gas-phase ligand exchange Ir(CH2CHCHCH2)Cp + AlH3 → IrH(CH2CHCHCH2) + AlH2Cp
functional: transition-state theory with Eckart tunneling on ωB97M-V//ωB97X-D3(BJ)
remark: not checked against measurements; in ωB97M-V at 300 °C it's limited by the products' separation, so only an upper bound; one step's saddle wasn't found in DFT
log10 of the fraction of collisions leading to reaction at 100 °C (high-pressure limit): -20.5
log10 of the fraction of collisions leading to reaction at 200 °C (high-pressure limit): -15.6
log10 of the fraction of collisions leading to reaction at 300 °C (high-pressure limit): -12.5
log10 of the fraction of collisions leading to reaction at 400 °C (high-pressure limit): -10.2

non-crystalline HfO2 with 6.7 surface OH groups per square nanometer, reaction O-H* + Ru(EtCp)2 → O-Ru(EtCp)* + EtCpH (Ru(EtCp)2 = bis(ethylcyclopentadienyl)ruthenium) at a full inhibitor layer of trimethoxy(propyl)silane (bound by Si(nPr)(OMe)3 + H* → SiC5H13O2* + CH4O; 2.5 per nm²), A = 1.19 nm², P = 10 Pa
functional: transition-state theory on optB88-vdW//r²SCAN+rVV10
remark: not checked against measurements; from a constrained structure, not a true saddle; one patch of a glass that a learned potential made; the final products' energy is unknown; with estimated vibrations
log10 of the net rate per site in s⁻¹ at 150 °C, ignoring competing reactions: -43.6
log10 of the net rate per site in s⁻¹ at 250 °C, ignoring competing reactions: -35.7
log10 of the net rate per site in s⁻¹ at 350 °C, ignoring competing reactions: -30.2